DFT results

GGA-PBE predicts that Cs2HgO2 (I4/mmm) (+2% biaxial strain in the (001) plane) has a lattice strain Δd/d_0 of the (001) planes of -1.195 %.
GGA-PBE predicts that CdZnS2 (P-4m2, no. 115) (biaxially strained by -3% in the (001) plane) has a lattice strain Δd/d_0 of the (001) planes of 3.692 %.